Relaxed structures from a DFT study of interstitial Mn in Bi3SbTe6 (R-3m)

They can include metastable forms and reference structures, such as a clean host or a free molecule. Learned potentials proposed many of the starting structures, and made any amorphous part.

A periodic cell (Bi18MnSb6Te36, charge +1, atomic moments summing to 3.8 μB), relaxed in r2SCAN+rVV10 with forces of up to 0.12 eV/Å left:
61
Lattice="-4.3691 -2.5225 -10.4233 8.7383 5.045 -10.4233 0 -15.1351 0" pbc="T T T"
Te 4.368 -12.608 -20.841
Sb 4.408 -7.577 -18.854
Bi 4.33 0.039 -18.811
Te 2.121 -13.859 -17.105
Te 4.373 -9.985 -17.104
Te 2.248 -6.338 -17.069
Te 4.359 -2.514 -16.977
Mn 2.186 -3.827 -15.543
Te -0.055 -5.054 -14.3
Te -0.015 -12.678 -14.161
Te 4.368 -12.598 -14.241
Te 2.232 -8.801 -14.154
Te 6.466 -8.779 -14.152
Te 4.423 -5.146 -14.231
Te 2.103 -1.153 -14.222
Te 6.621 -1.197 -14.182
Bi 2.2 -11.369 -12.468
Bi -2.199 -11.326 -12.478
Bi 6.548 -11.342 -12.473
Bi 2.19 -3.765 -12.529
Bi 6.591 -3.728 -12.463
Bi 4.412 0.037 -12.459
Sb -0.04 -15.097 -12.417
Bi 0.02 -7.58 -12.436
Sb 4.353 -7.6 -12.4
Bi -2.205 -3.716 -12.429
Te -2.188 -13.857 -10.422
Te 2.188 -13.869 -10.422
Te -0.018 -10.057 -10.423
Te 4.36 -10.072 -10.418
Te -2.193 -6.288 -10.419
Te 2.176 -6.292 -10.399
Te 6.539 -6.276 -10.423
Te -0.004 -2.502 -10.404
Te 4.367 -2.505 -10.425
Te 6.543 1.273 -10.433
Bi 0.026 -12.637 -8.371
Sb 4.368 -12.561 -8.415
Bi -2.192 -8.85 -8.394
Bi 2.164 -8.79 -8.376
Bi 6.518 -8.761 -8.364
Sb -0.048 -5.046 -8.4
Bi 4.304 -5.043 -8.387
Bi -2.17 -1.265 -8.379
Bi 2.143 -1.278 -8.384
Bi 6.531 -1.259 -8.407
Te -2.219 -11.384 -6.69
Te 2.258 -11.373 -6.676
Te -0.03 -7.491 -6.665
Te -2.147 -3.812 -6.66
Te 2.097 -3.808 -6.664
Te 0 -15.128 -6.604
Te 4.347 -7.538 -6.601
Te 4.363 0.091 -6.636
Te -0.005 -10.066 -3.824
Te 2.133 -6.244 -3.75
Te 2.218 -13.812 -3.737
Te 0.006 -2.559 -3.746
Bi -0.025 -12.554 -2.046
Sb 0.029 -5.003 -2.022
Te -0.009 -7.556 -0.019

A periodic cell (Bi18MnSb6Te36, atomic moments summing to 3.3 μB), relaxed in r2SCAN+rVV10:
61
Lattice="-4.3691 -2.5225 -10.4233 8.7383 5.045 -10.4233 0 -15.1351 0" pbc="T T T"
Sb 4.359 -7.545 -18.844
Bi 4.418 -0.006 -18.794
Te 4.366 -9.998 -17.105
Te 2.237 -6.315 -17.104
Te 2.171 1.253 -17.124
Te 4.383 -2.5 -17.026
Te 0.041 -12.64 -14.273
Te 4.391 -12.568 -14.269
Te 0.023 -5.009 -14.269
Te 2.287 -8.748 -14.189
Te 6.535 -8.739 -14.186
Te 4.4 -5.06 -14.189
Te 2.109 -1.175 -14.178
Te 6.6 -1.177 -14.164
Bi -2.172 -11.317 -12.492
Bi 2.23 -11.293 -12.484
Bi 6.573 -11.3 -12.504
Bi 0.038 -7.531 -12.507
Bi -2.147 -3.788 -12.495
Bi 2.208 -3.753 -12.491
Bi 4.355 0.075 -12.486
Sb 4.407 -7.51 -12.445
Bi 6.562 -3.705 -12.444
Sb 0.003 -0.017 -12.393
Te 4.386 -10.059 -10.472
Te 2.19 -6.271 -10.472
Te -4.347 -17.623 -10.437
Te -2.163 -13.844 -10.386
Te 2.178 -13.816 -10.434
Te 0.019 -10.054 -10.434
Te -4.355 -10.044 -10.394
Te -2.15 -6.295 -10.437
Te 6.572 -6.269 -10.431
Te 0.017 -2.487 -10.431
Te 4.38 -2.486 -10.436
Te 6.572 1.299 -10.436
Sb 0.028 -4.962 -8.46
Sb 4.454 2.531 -8.462
Bi -2.172 -16.35 -8.369
Bi -0.015 -12.576 -8.374
Bi -2.184 -8.815 -8.386
Bi 2.202 -8.797 -8.41
Bi 6.578 -8.831 -8.433
Bi 4.349 -4.997 -8.422
Bi 2.18 -1.185 -8.371
Bi 6.571 -1.241 -8.376
Te -2.251 -11.356 -6.678
Te -2.077 -3.805 -6.674
Te 2.142 -3.756 -6.695
Te 4.384 0.138 -6.676
Te 0.014 -15.092 -6.597
Te 2.245 -11.322 -6.599
Te 0.032 -7.471 -6.595
Te 4.4 -7.535 -6.592
Mn 2.215 -8.79 -5.168
Te -0.007 -10.056 -3.865
Te 2.152 -6.246 -3.878
Te 0.014 -2.587 -3.765
Te 2.26 1.306 -3.748
Bi 0.054 -12.595 -2.023
Sb -0.052 -4.984 -1.972

A periodic cell (Bi18MnSb6Te36, atomic moments summing to 3.1 μB), relaxed in r2SCAN+rVV10 with forces of up to 0.15 eV/Å left:
61
Lattice="-4.3691 -2.5225 -10.4233 8.7383 5.045 -10.4233 0 -15.1351 0" pbc="T T T"
Te 4.389 -12.577 -20.78
Te 4.366 -5.006 -20.82
Sb 4.36 -7.476 -18.827
Bi 4.317 -0.013 -18.78
Te 2.239 -6.281 -17.076
Te 2.134 -13.873 -17.026
Te 4.386 -9.954 -17.047
Te 4.308 -2.54 -17.028
Te 6.507 -1.683 -14.562
Te 4.443 -12.507 -14.26
Mn 6.646 0.868 -14.341
Te 0.009 -4.986 -14.188
Te 2.147 -1.179 -14.164
Te 0.028 -12.627 -14.11
Te 2.238 -8.783 -14.118
Te 6.517 -8.711 -14.144
Te 4.367 -5.112 -14.117
Bi -2.202 -11.262 -12.464
Bi -0.019 -7.5 -12.462
Bi 4.474 0.09 -12.528
Sb 0.063 -15.074 -12.419
Bi 6.577 -11.197 -12.392
Sb 4.358 -7.523 -12.407
Bi 2.209 -3.727 -12.438
Bi 2.181 -11.297 -12.321
Bi 6.559 -3.829 -12.343
Bi -2.05 -3.695 -12.296
Te -2.171 -13.822 -10.361
Te 0.033 -10.051 -10.406
Te 4.402 -10.06 -10.372
Te 2.193 -6.283 -10.403
Te 6.555 -6.293 -10.374
Te 0.029 -2.492 -10.376
Te 4.345 -2.488 -10.409
Te 6.554 1.332 -10.391
Te 2.189 -13.831 -10.339
Te -2.137 -6.254 -10.32
Bi 0.045 -12.581 -8.369
Sb 0.009 -5.104 -8.421
Bi 6.524 -1.237 -8.402
Bi -2.179 -16.262 -8.332
Sb 4.347 -12.575 -8.344
Bi -2.21 -8.803 -8.317
Bi 2.229 -8.79 -8.345
Bi 6.548 -8.785 -8.268
Bi 4.356 -4.988 -8.338
Bi 2.193 -1.224 -8.284
Te -2.123 -3.812 -6.674
Te 0.009 -15.068 -6.562
Te -2.259 -11.341 -6.637
Te 2.261 -11.343 -6.606
Te 0.044 -7.522 -6.64
Te 2.156 -3.771 -6.611
Te 4.382 0.106 -6.622
Te 4.374 -7.519 -6.549
Te 2.105 -6.22 -3.763
Te 0.036 -2.421 -3.756
Te 2.276 -13.813 -3.675
Te 0.002 -10.07 -3.744
Sb -0.101 -4.896 -2.127
Bi 0.042 -12.553 -1.981

A periodic cell (Bi18MnSb6Te36, charge +1, atomic moments summing to 3.8 μB), relaxed in r2SCAN+rVV10 with forces of up to 0.11 eV/Å left:
61
Lattice="-4.3691 -2.5225 -10.4233 8.7383 5.045 -10.4233 0 -15.1351 0" pbc="T T T"
Sb 4.331 -7.581 -18.857
Bi 4.379 -0.034 -18.835
Te 2.135 1.222 -17.151
Te 4.347 -10.03 -17.129
Te 2.221 -6.34 -17.13
Te 4.358 -2.525 -17.055
Te 4.353 -12.593 -14.278
Te -0.003 -5.054 -14.28
Te -0.016 -12.677 -14.23
Te 2.254 -8.78 -14.217
Te 6.502 -8.781 -14.214
Te 4.38 -5.095 -14.215
Te 2.094 -1.211 -14.213
Te 6.575 -1.213 -14.196
Bi 2.216 -11.304 -12.487
Bi 6.532 -11.331 -12.506
Bi 0.041 -7.552 -12.499
Sb 4.4 -7.534 -12.485
Bi -2.17 -3.83 -12.514
Bi 2.183 -3.8 -12.505
Bi 6.542 -3.74 -12.478
Sb -0.013 -0.032 -12.474
Bi 4.329 0.052 -12.516
Bi -2.18 -11.342 -12.442
Te 2.166 -13.856 -10.46
Te -0.017 -10.088 -10.456
Te 4.368 -10.088 -10.489
Te 8.723 -10.077 -10.456
Te -2.187 -6.319 -10.458
Te 2.171 -6.294 -10.484
Te 6.547 -6.301 -10.458
Te -0.01 -2.523 -10.455
Te 4.367 -2.528 -10.457
Te 6.542 1.267 -10.46
Te -2.188 -13.873 -10.434
Sb -0.003 -4.99 -8.488
Sb 4.412 2.511 -8.497
Bi -2.198 -16.389 -8.395
Bi -0.056 -12.624 -8.414
Bi -2.234 -8.854 -8.409
Bi 6.56 -8.865 -8.443
Bi 2.17 -8.829 -8.354
Bi 4.33 -5.002 -8.448
Bi 6.547 -1.26 -8.397
Bi 2.151 -1.218 -8.413
Te -2.261 -11.388 -6.696
Te -2.116 -3.82 -6.723
Te 2.115 -3.79 -6.729
Te 4.367 0.095 -6.726
Te -0.015 -15.128 -6.634
Te 2.25 -11.457 -6.641
Te -0.058 -7.456 -6.649
Te 4.404 -7.537 -6.592
Mn 2.169 -8.865 -5.37
Te -0.005 -10.082 -3.884
Te 2.113 -6.282 -3.814
Te -0.012 -2.609 -3.789
Te 2.23 1.267 -3.776
Bi 0.022 -12.631 -2.06
Sb -0.038 -5.028 -2.052
Te -0.006 -7.559 -0.014

A periodic cell (Bi18MnSb6Te36, charge +1, atomic moments summing to 3.9 μB), relaxed in r2SCAN+rVV10:
61
Lattice="-4.3691 -2.5225 -10.4233 8.7383 5.045 -10.4233 0 -15.1351 0" pbc="T T T"
Sb 4.396 -7.593 -18.846
Bi 4.341 0.004 -18.795
Te 2.108 -13.855 -17.107
Te 4.38 -10.008 -17.109
Te 2.242 -6.283 -17.05
Te 4.333 -2.506 -17.033
Mn 0.011 -7.548 -15.644
Te -0.03 -4.966 -14.309
Te -0.015 -12.676 -14.174
Te 4.34 -12.572 -14.239
Te 2.238 -8.799 -14.212
Te 6.479 -8.756 -14.176
Te 4.38 -5.07 -14.189
Te 2.109 -1.206 -14.187
Te 6.602 -1.185 -14.177
Bi 2.172 -11.364 -12.457
Bi -2.173 -11.349 -12.465
Bi 6.505 -11.296 -12.481
Bi 0.019 -7.518 -12.469
Bi 2.212 -3.765 -12.476
Bi 6.586 -3.742 -12.473
Sb 0.003 -0.01 -12.459
Bi 4.359 0.031 -12.47
Sb 4.413 -7.484 -12.412
Bi -2.223 -3.745 -12.448
Te 6.532 -6.282 -10.46
Te -2.212 -13.826 -10.418
Te 2.173 -13.845 -10.431
Te -0.005 -10.051 -10.411
Te 8.72 -10.06 -10.431
Te 4.348 -10.043 -10.426
Te -2.193 -6.272 -10.395
Te 2.173 -6.274 -10.426
Te -0.008 -2.51 -10.434
Te 4.352 -2.5 -10.446
Te 8.725 -2.494 -10.43
Te 6.552 1.274 -10.442
Bi -0.015 -12.596 -8.387
Sb 4.333 -12.555 -8.397
Bi -2.243 -8.815 -8.38
Bi 2.13 -8.792 -8.39
Bi 6.558 -8.805 -8.408
Sb -0.071 -5.072 -8.436
Bi -2.174 -1.259 -8.389
Bi 2.164 -1.198 -8.406
Bi 6.516 -1.195 -8.408
Bi 4.33 -5.035 -8.329
Te -2.259 -11.375 -6.681
Te 2.235 -11.347 -6.673
Te -0.033 -7.482 -6.666
Te -2.138 -3.797 -6.68
Te 4.354 0.117 -6.685
Te -0.004 -15.118 -6.627
Te 2.093 -3.742 -6.637
Te 4.365 -7.616 -6.533
Te 2.231 -13.834 -3.751
Te 0.013 -10.045 -3.827
Te 2.117 -6.254 -3.8
Te -0.041 -2.545 -3.746
Bi -0.009 -12.554 -2.053
Sb -0.057 -4.964 -2.011

A periodic cell (Bi18MnSb6Te36, charge +1, atomic moments summing to 5.2 μB), relaxed in r2SCAN+rVV10:
61
Lattice="-4.3691 -2.5225 -10.4233 8.7383 5.045 -10.4233 0 -15.1351 0" pbc="T T T"
Sb 4.394 -7.606 -18.801
Bi 4.356 -0.054 -18.832
Te 4.422 -10.042 -17.093
Te 2.276 -6.361 -17.093
Te 2.16 1.226 -17.09
Te 4.379 -2.535 -17.024
Te 0.07 -5.02 -14.303
Te 4.416 2.546 -14.285
Te 0.027 -12.652 -14.236
Te 2.285 -8.789 -14.244
Te 6.549 -8.813 -14.237
Te 4.432 -5.115 -14.234
Te 2.172 -1.199 -14.24
Te 6.669 -1.211 -14.116
Sb 0.057 -15.081 -12.525
Bi -2.152 -11.391 -12.451
Bi 2.236 -11.316 -12.531
Sb 4.457 -7.577 -12.527
Bi 0.095 -7.507 -12.505
Bi 6.615 -3.863 -12.471
Bi -2.071 -3.756 -12.5
Bi 2.253 -3.761 -12.531
Bi 4.345 0.064 -12.474
Bi 6.551 -11.328 -12.45
Te -2.144 -13.867 -10.453
Te 2.211 -13.85 -10.454
Te 0.027 -10.066 -10.454
Te 4.41 -10.085 -10.453
Te -2.143 -6.301 -10.451
Te 2.251 -6.307 -10.505
Te 6.603 -6.325 -10.453
Te -4.321 -2.535 -10.452
Te 0.049 -2.492 -10.504
Te -4.342 -10.114 -10.401
Te 4.409 -2.517 -10.448
Te 6.561 1.27 -10.402
Sb 0.058 -5.031 -8.671
Bi -2.139 -16.343 -8.455
Bi 2.267 -8.845 -8.457
Bi 0.012 -12.601 -8.372
Sb 4.362 -12.6 -8.375
Bi 6.583 -8.854 -8.371
Bi -2.224 -8.842 -8.407
Bi 4.466 -5.101 -8.43
Bi 6.564 -1.273 -8.376
Bi 2.201 -1.175 -8.431
Te 0.052 -7.457 -6.776
Te -2.046 -3.82 -6.776
Te 2.152 -3.819 -6.788
Te -2.209 -11.382 -6.666
Te 2.267 -11.355 -6.666
Te 4.382 0.079 -6.668
Te 4.399 -7.582 -6.622
Te 0.02 0.008 -6.619
Mn 0.044 -5.035 -5.266
Te 0.057 -10.091 -3.86
Te 2.29 1.303 -3.818
Te 2.119 -6.256 -3.716
Te 0.024 -2.631 -3.709
Bi 0.074 -12.614 -2.107
Sb 0.011 -5.059 -1.839

A periodic cell (Bi18MnSb6Te36, atomic moments summing to 3.1 μB), relaxed in r2SCAN+rVV10 with forces of up to 0.20 eV/Å left:
61
Lattice="-4.3691 -2.5225 -10.4233 8.7383 5.045 -10.4233 0 -15.1351 0" pbc="T T T"
Te 4.358 -5.05 -20.807
Sb 4.362 -7.573 -18.741
Bi 4.349 0.003 -18.737
Te 4.37 -10.02 -17.003
Te 2.236 -6.376 -17.023
Te 4.361 -2.513 -16.992
Te 2.081 1.188 -16.989
Te 4.296 -12.643 -14.266
Te 6.682 -8.82 -14.311
Te 2.188 -8.812 -14.166
Te 4.367 -5.051 -14.192
Te 0.011 -5.042 -14.193
Te -0.005 -12.675 -14.13
Te 2.136 -1.237 -14.126
Te 6.604 -1.214 -14.145
Bi -2.171 -3.785 -12.463
Bi 6.578 -3.774 -12.454
Bi 6.548 3.56 -12.506
Bi 2.2 -11.351 -12.447
Bi -2.163 -11.328 -12.403
Bi -0.013 -7.537 -12.404
Sb 4.14 -7.424 -12.404
Bi 2.194 -3.766 -12.429
Sb 0.054 0.008 -12.374
Bi 4.385 0.011 -12.419
Mn 6.422 -8.808 -11.707
Te -2.185 -13.869 -10.389
Te -0.006 -10.082 -10.376
Te 8.671 -10.064 -10.405
Te -2.217 -6.278 -10.376
Te 6.538 -6.327 -10.382
Te -0.025 -2.522 -10.388
Te 4.387 -2.548 -10.389
Te 2.18 1.258 -10.386
Te 4.319 -10.109 -10.327
Te 2.07 -6.259 -10.281
Te 6.52 1.211 -10.319
Bi -2.221 -8.819 -8.356
Bi 2.153 -1.283 -8.368
Bi -2.207 -16.405 -8.324
Bi -0.017 -12.645 -8.342
Bi 2.167 -8.824 -8.295
Sb -0.005 -5.051 -8.343
Bi 4.369 -5.069 -8.316
Bi 6.559 -1.259 -8.332
Sb 4.35 2.481 -8.318
Bi 6.49 -8.841 -8.186
Te -2.242 -11.361 -6.627
Te 2.197 -11.395 -6.609
Te -0.044 -7.48 -6.613
Te -2.233 -3.763 -6.582
Te 2.127 -3.812 -6.624
Te 0.021 -0.034 -6.586
Te 4.359 0.027 -6.622
Te 4.306 -7.56 -6.489
Te 0.037 -9.986 -3.861
Te 0.073 -2.631 -3.808
Te 2.346 1.27 -3.791
Te 2.123 -6.265 -3.7
Bi 0.203 -12.49 -2.209
Sb 0.029 -5.031 -1.992

A periodic cell (Bi18MnSb6Te36, atomic moments summing to 3 μB), relaxed in r2SCAN+rVV10 with forces of up to 0.12 eV/Å left:
61
Lattice="-4.3691 -2.5225 -10.4233 8.7383 5.045 -10.4233 0 -15.1351 0" pbc="T T T"
Te 4.358 2.506 -20.807
Sb 4.331 -7.457 -18.874
Bi 4.319 -0.043 -18.772
Te 4.345 -10.069 -17.171
Te 2.233 -6.317 -17.123
Te 2.071 1.176 -17.098
Te 4.324 -2.538 -17.029
Te 4.386 2.072 -14.68
Mn 4.365 -10.488 -14.475
Te 0.006 -12.682 -14.21
Te 2.25 -8.711 -14.219
Te 6.46 -8.714 -14.227
Te -0.036 -5.078 -14.232
Te 4.352 -5.09 -14.171
Te 2.112 -1.272 -14.177
Te 6.576 -1.266 -14.149
Bi 2.278 -11.294 -12.589
Bi 6.389 -11.292 -12.564
Sb 0.025 -15.118 -12.457
Bi -2.165 -11.357 -12.495
Bi -2.221 -3.783 -12.494
Bi 2.136 -3.796 -12.482
Bi 6.572 -3.805 -12.454
Bi -0.092 -7.541 -12.377
Sb 4.364 -7.462 -12.369
Bi 4.344 -0.064 -12.408
Te 2.14 -13.875 -10.451
Te -2.187 -13.895 -10.447
Te -0.039 -10.091 -10.383
Te 4.335 -10.075 -10.409
Te -2.2 -6.31 -10.447
Te 2.182 -6.329 -10.434
Te 6.527 -6.331 -10.415
Te -0.019 -2.545 -10.443
Te 4.34 -2.544 -10.431
Te 8.722 -2.535 -10.405
Te 6.524 1.265 -10.443
Bi -0.015 -12.643 -8.355
Sb 4.31 -12.644 -8.429
Bi 6.466 -8.888 -8.397
Bi -2.178 -8.833 -8.411
Bi 2.139 -8.839 -8.357
Sb 0.001 -5.058 -8.414
Bi -2.198 -1.346 -8.431
Bi 2.124 -1.237 -8.4
Bi 6.524 -1.216 -8.415
Bi 4.336 -5.079 -8.338
Te -2.275 -11.373 -6.695
Te 2.217 -11.399 -6.664
Te -2.106 -3.881 -6.687
Te 2.108 -3.817 -6.676
Te 4.329 0.067 -6.69
Te 4.338 -7.589 -6.59
Te -0.018 -7.513 -6.646
Te -0.029 -0.016 -6.602
Te 2.214 -13.848 -3.752
Te 0.004 -10.124 -3.789
Te -0.058 -2.587 -3.774
Te 2.103 -6.273 -3.749
Sb -0.046 -4.996 -2.064
Bi 0.077 -12.601 -1.944

A periodic cell (Bi18MnSb6Te36, charge +1, atomic moments summing to 4 μB), relaxed in r2SCAN+rVV10:
61
Lattice="-4.3691 -2.5225 -10.4233 8.7383 5.045 -10.4233 0 -15.1351 0" pbc="T T T"
Sb 4.331 -7.56 -18.789
Bi 4.419 -0.06 -18.827
Te 2.127 -13.902 -17.16
Te 4.347 -10.016 -17.069
Te 2.23 -6.318 -17.07
Te 4.36 -2.533 -17.016
Te 4.398 -12.594 -14.272
Te 0.015 -5.042 -14.255
Te 2.25 -8.8 -14.202
Te 6.504 -8.772 -14.201
Te 4.358 -5.088 -14.207
Te 6.611 -1.218 -14.203
Te 0.001 -12.72 -14.138
Te 2.094 -1.207 -14.139
Bi 2.261 -11.337 -12.467
Bi 0.031 -7.574 -12.497
Sb 4.382 -7.529 -12.485
Bi 6.563 -3.754 -12.499
Bi 4.42 0.06 -12.467
Bi 6.584 3.801 -12.497
Bi -2.229 -11.336 -12.436
Bi -2.156 -3.858 -12.444
Bi 2.177 -3.829 -12.436
Sb -0.024 -0.014 -12.261
Te 4.372 -10.059 -10.476
Te 6.582 1.249 -10.475
Te -2.212 -13.86 -10.375
Te 0.008 -10.101 -10.424
Te -2.174 -6.323 -10.422
Te 2.185 -6.306 -10.424
Te 6.543 -6.289 -10.426
Te -0.002 -2.552 -10.373
Te 4.363 -2.509 -10.426
Te 2.185 1.262 -10.425
Sb 4.395 2.537 -8.588
Bi -0.049 -12.671 -8.383
Bi -2.192 -8.858 -8.351
Bi 2.194 -8.782 -8.412
Bi 6.526 -8.753 -8.406
Sb -0.012 -5.082 -8.363
Bi 4.34 -5.038 -8.353
Bi -2.213 -1.278 -8.352
Bi 2.111 -1.274 -8.383
Bi 6.598 -1.275 -8.414
Te 2.277 -11.405 -6.71
Te 4.37 0.109 -6.71
Te -2.24 -11.394 -6.647
Te 4.356 -7.569 -6.593
Te 0.012 -7.523 -6.642
Te -2.134 -3.84 -6.646
Te 2.122 -3.811 -6.647
Te -0.027 -0.017 -6.579
Mn 4.37 2.523 -5.212
Te 0.011 -10.079 -3.833
Te 2.141 -6.293 -3.779
Te 0.024 -2.596 -3.781
Te 2.243 1.291 -3.688
Sb 0.04 -5.052 -2.06
Bi -0.049 -12.552 -2.022
Te 0.001 -7.567 -0.001
Te 0.001 0.001 -0.001

A periodic cell (Bi18MnSb6Te36, charge +1, atomic moments summing to 3.9 μB), relaxed in r2SCAN+rVV10:
61
Lattice="-4.3691 -2.5225 -10.4233 8.7383 5.045 -10.4233 0 -15.1351 0" pbc="T T T"
Sb 4.349 -7.536 -18.819
Bi 4.353 -0.016 -18.772
Te 2.103 -13.863 -17.054
Te 4.374 -10.002 -17.106
Te 2.247 -6.329 -17.092
Te 4.374 -2.603 -16.96
Mn 4.363 -0.006 -15.709
Te 4.362 -12.582 -14.29
Te -0.021 -12.665 -14.165
Te 2.248 -8.817 -14.176
Te 6.496 -8.806 -14.186
Te 4.369 -5.135 -14.177
Te 0.025 -5.032 -14.246
Te 2.137 -1.235 -14.218
Te 6.598 -1.249 -14.205
Bi -2.213 -11.32 -12.478
Sb 4.392 -7.602 -12.467
Bi 0.003 -7.544 -12.48
Bi -2.142 -3.769 -12.473
Bi 2.208 -3.814 -12.466
Bi 6.559 -3.821 -12.46
Bi 6.597 3.779 -12.462
Sb -0.032 -15.082 -12.426
Bi 2.167 -11.341 -12.448
Bi 4.391 0.019 -12.446
Te -2.188 -6.312 -10.462
Te -2.169 -13.883 -10.434
Te 2.194 -13.865 -10.392
Te -0.001 -10.088 -10.427
Te 4.378 -10.1 -10.425
Te 2.171 -6.292 -10.42
Te 6.554 -6.305 -10.427
Te 0.003 -2.522 -10.428
Te 4.376 -2.518 -10.41
Te 8.728 -2.509 -10.426
Te 6.551 1.263 -10.426
Bi -2.205 -16.358 -8.399
Bi -0.011 -12.63 -8.367
Bi 2.208 -8.855 -8.379
Bi -2.165 -8.835 -8.413
Bi 6.553 -8.789 -8.406
Sb 0.04 -5.103 -8.44
Bi 4.362 -5.058 -8.375
Bi 2.147 -1.274 -8.377
Bi 6.509 -1.258 -8.39
Sb 4.316 2.473 -8.427
Te -2.243 -11.36 -6.682
Te 2.245 -11.39 -6.669
Te 0.02 -7.515 -6.688
Te 2.113 -3.834 -6.683
Te 4.353 0.058 -6.66
Te -0.022 -15.144 -6.61
Te 4.381 -7.579 -6.622
Te -2.11 -3.796 -6.635
Te 2.258 -13.823 -3.75
Te -0.007 -10.075 -3.814
Te 2.113 -6.262 -3.76
Te 0.017 -2.58 -3.767
Bi 0.01 -12.607 -2.045
Sb 0.046 -4.992 -2.002
Te -0.004 -15.135 -0.022

A periodic cell (Bi18MnSb6Te36, atomic moments summing to 3.2 μB), relaxed in r2SCAN+rVV10:
61
Lattice="-4.3691 -2.5225 -10.4233 8.7383 5.045 -10.4233 0 -15.1351 0" pbc="T T T"
Sb 4.38 -7.59 -18.834
Bi 4.389 -0.053 -18.835
Te 4.363 -10.025 -17.105
Te 2.248 -6.318 -17.11
Te 4.389 -2.538 -17.051
Te 2.179 -13.875 -17.045
Mn 0.001 0.001 -15.633
Te 0.004 -12.592 -14.269
Te 2.203 -1.265 -14.268
Te 2.245 -8.801 -14.178
Te 6.507 -8.785 -14.168
Te 0.005 -5.071 -14.223
Te 4.351 -5.104 -14.164
Te 6.607 -1.219 -14.179
Te 4.394 2.537 -14.225
Sb 0.031 -15.114 -12.586
Bi 6.564 -11.342 -12.452
Bi 0.016 -7.589 -12.481
Bi 6.543 -3.758 -12.482
Bi 2.238 -11.352 -12.44
Bi -2.235 -11.331 -12.432
Sb 4.384 -7.586 -12.442
Bi -2.149 -3.829 -12.44
Bi 2.179 -3.84 -12.434
Bi 4.394 0.047 -12.44
Te -2.173 -13.875 -10.413
Te 0.012 -10.11 -10.424
Te 4.366 -10.097 -10.433
Te -2.185 -6.303 -10.423
Te 2.185 -6.306 -10.424
Te 6.556 -6.308 -10.425
Te 0.004 -2.515 -10.415
Te 4.359 -2.501 -10.425
Te 2.185 1.262 -10.424
Te 6.544 1.265 -10.437
Bi -0.023 -12.658 -8.409
Bi -2.172 -8.854 -8.366
Bi 2.191 -8.772 -8.414
Bi 6.519 -8.782 -8.41
Sb -0.013 -5.025 -8.408
Bi 4.355 -5.022 -8.368
Bi -2.193 -1.268 -8.398
Bi 2.133 -1.259 -8.409
Bi 6.606 -1.281 -8.417
Sb 4.338 2.503 -8.268
Te -2.236 -11.393 -6.67
Te 0.019 -7.507 -6.684
Te -2.137 -3.826 -6.683
Te 2.127 -3.81 -6.671
Te 2.17 -11.348 -6.581
Te 4.366 -7.541 -6.627
Te -0.024 -0.013 -6.624
Te 4.367 -0.016 -6.581
Te -0.018 -10.075 -3.798
Te 2.189 1.263 -3.806
Te 2.121 -6.294 -3.737
Te 0.008 -2.586 -3.744
Bi -0.019 -12.559 -2.013
Sb -0.01 -5.022 -2.016
Te 0.001 -7.567 -0.001
Te 0.001 0 -0.001

A periodic cell (Bi18MnSb6Te36, atomic moments summing to 3.2 μB), relaxed in r2SCAN+rVV10 with forces of up to 0.10 eV/Å left:
61
Lattice="-4.3691 -2.5225 -10.4233 8.7383 5.045 -10.4233 0 -15.1351 0" pbc="T T T"
Sb 4.353 -7.537 -18.816
Bi 4.345 -0.011 -18.76
Te 4.376 -10.001 -17.112
Te 2.247 -6.333 -17.083
Te 2.102 -13.87 -17.014
Te 4.361 -2.577 -16.937
Mn 4.357 -0.007 -15.7
Te 4.379 -12.599 -14.322
Te -0.02 -12.663 -14.161
Te 2.251 -8.826 -14.178
Te 6.497 -8.803 -14.195
Te 4.369 -5.138 -14.172
Te 0.03 -5.029 -14.249
Te 2.147 -1.223 -14.233
Te 6.598 -1.246 -14.239
Bi -2.21 -11.324 -12.485
Sb 4.387 -7.6 -12.468
Bi 0.002 -7.543 -12.488
Bi -2.151 -3.774 -12.469
Bi 2.21 -3.801 -12.462
Bi 4.398 0.018 -12.464
Bi 6.586 3.778 -12.465
Sb -0.022 -15.089 -12.417
Bi 2.161 -11.338 -12.436
Bi 6.555 -3.827 -12.449
Te -2.191 -6.313 -10.469
Te -2.173 -13.882 -10.432
Te 0.001 -10.089 -10.428
Te 4.383 -10.105 -10.423
Te 2.175 -6.294 -10.423
Te 6.555 -6.306 -10.428
Te 0.003 -2.523 -10.429
Te 4.375 -2.519 -10.401
Te 8.724 -2.504 -10.43
Te 2.199 1.271 -10.385
Te 6.551 1.263 -10.427
Bi -2.206 -16.374 -8.399
Bi -0.008 -12.631 -8.36
Bi 2.208 -8.851 -8.375
Bi -2.157 -8.838 -8.425
Bi 6.558 -8.789 -8.412
Sb 0.025 -5.095 -8.445
Bi 4.359 -5.065 -8.367
Bi 2.153 -1.269 -8.381
Bi 6.521 -1.256 -8.389
Sb 4.331 2.484 -8.426
Te -2.244 -11.353 -6.681
Te 2.233 -11.379 -6.655
Te 0.02 -7.517 -6.693
Te 2.111 -3.834 -6.681
Te 4.354 0.059 -6.668
Te -0.026 -15.147 -6.604
Te 4.381 -7.589 -6.609
Te -2.132 -3.813 -6.612
Te 2.259 -13.821 -3.752
Te -0.008 -10.062 -3.831
Te 2.129 -6.27 -3.775
Te 0.017 -2.58 -3.759
Bi 0.011 -12.597 -2.056
Sb 0.032 -5.004 -2.003
Te -0.001 -15.129 -0.034
